DFT results

[HSE06 on r²SCAN geometries] amorphous InGaZnO4 (a-InGaZnO4), Ga atom (with a share of the trapped electrons; neighbours O at 1.86, 1.87 and 1.99 Å; nearest metal Zn at 2.34 Å; 3.66 Å from the defect) at interstitial H (charge -1; as a hydroxyl; nearest metals Zn at 2.4 Å, Zn at 2.5 Å, Zn at 2.6 Å, In at 2.6 Å and Ga at 2.8 Å) (remark: such values missed their lab check; a learned potential made the glass; it may ionize in a larger cell; metals trap two of the electrons, and in HSE06 such forms are almost never as stable as charge +1): C_Q(⁷¹Ga) = 27.3 MHz, electric-field-gradient (EFG) asymmetry η = 0.46